{"compound": "C14H6Mn2O6", "space_group": "P-1", "system": "under an applied pressure of 1.5 GPa", "method": "LDA+U", "remark": "doubtful", "CBM effective mass [m0]": 5.70}
{"compound": "In4Al2P3As3", "space_group": "P3m1", "method": "optB88-vdW", "CBM effective mass [m0]": 0.05}
{"compound": "bismuth selenoiodide", "space_group": "P2_1/m", "method": "r2SCAN+rVV10", "CBM effective mass [m0]": 0.25}
{"compound": "Ag2HfS2Se", "space_group": "C2/m", "system": "-1% uniaxial deformation along [010]", "method": "DFT (PBEsol)", "remark": "doubtful", "CBM effective mass [m0]": 0.40}
{"compound": "CoPtF6", "space_group": "P-31c", "method": "DFT (PBEsol)", "remark": "doubtful: the gap is so narrow that the bands may be inverted", "CBM effective mass [m0]": 2.17}
{"compound": "CsNaZnS2", "space_group": "C2/c", "system": "+3% uniaxial deformation along [100]", "method": "HSE06 hybrid DFT", "CBM effective mass [m0]": 0.27}
{"compound": "C6H5IN2", "space_group": "P-1", "method": "MGGAC", "remark": "doubtful", "CBM effective mass [m0]": 5.52}
{"compound": "Ge2PbCl7F", "space_group": "Cm", "system": "constrained to the Ge2SnCl7F lattice", "method": "rev-vdW-DF2", "CBM effective mass [m0]": 0.96}
{"compound": "potassium hydrogen difluoride", "space_group": "P6_3/mmc", "method": "HSE06 hybrid DFT", "CBM effective mass [m0]": 0.65}
{"compound": "C28H30O2S2", "space_group": "P-1", "system": "under an applied pressure of 1.5 GPa", "method": "HSE06+D3(BJ)", "CBM effective mass [m0]": 1.49}
{"compound": "carbon dioxide", "space_group": "Pbcn", "method": "HSE06+D3", "CBM effective mass [m0]": 0.71}
{"compound": "Sc2VAsO8", "space_group": "I-4", "system": "+1% uniaxial deformation along [001]", "method": "r2SCAN meta-GGA", "CBM effective mass [m0]": 3.47}
{"compound": "Na4GaCl5", "space_group": "C2/m", "method": "DFT (PBEsol)", "remark": "doubtful", "CBM effective mass [m0]": 1.26}
{"compound": "Te2SeSO8", "space_group": "Cm", "system": "+1% strain along the [010] axis, no transverse cell relaxation", "method": "GLLB-SC", "CBM effective mass [m0]": 0.61}
{"compound": "Al2SnI6", "space_group": "R3", "method": "SCAN+rVV10", "CBM effective mass [m0]": 1.38}
{"compound": "C10H2F4O2Te", "space_group": "P-1", "method": "GAM", "CBM effective mass [m0]": 1.17}